Calculated properties

| Compound | Case | Functional | Remark | Result |
|---|---|---|---|---|
| gas-phase ligand exchange Ni(acac)2 + Al(CH3)2Cl → Ni(acac)Cl + Al(acac)(CH3)2 | acac: acetylacetonate | PW6B95-D3(BJ)//ωB97X-D3(BJ) | not checked against measurements; a ground state's spin is unsure | transition-state enthalpy at 298 K (relative to the separated reactants, triplet path, step 2 of 2) -93.1 kJ/mol |
| gas-phase addition reaction of CrO2Cl2 with NH3 giving Cr(NH2O)(OH)Cl2 | - | PW6B95-D3(BJ)//ωB97X-D3(BJ) | not checked against measurements; spin-contaminated; part of the path wasn't followed, so the barrier may be higher; one step's saddle wasn't found in DFT | transition-state enthalpy at 298 K (relative to the separated reactants, singlet path, step 1 of 2) 79.6 kJ/mol |
| the gas-phase ligand exchange Ru(acac)2(CO)2 + AlCl3 → Ru(acac)Cl(CO)2 + Al(acac)Cl2 | acac: acetylacetonate | PBE0-D3(BJ)//ωB97X-D3(BJ) (ωB97X-V for some structures) | not checked against measurements | transition-state enthalpy at 298 K (relative to the separated reactants, singlet path, step 1 of 2) -98.6 kJ/mol |
| the gas-phase addition Ta((CH3)3CN)(N(CH3)2)3 + SiH2Cl2 → Ta(SiH2ClNC(CH3)3)(N(CH3)2)3Cl | - | PW6B95-D3(BJ)//ωB97X-D3(BJ) | not checked against measurements | transition-state enthalpy at 298 K (relative to the separated reactants, singlet path, step 2 of 2) -12.2 kJ/mol |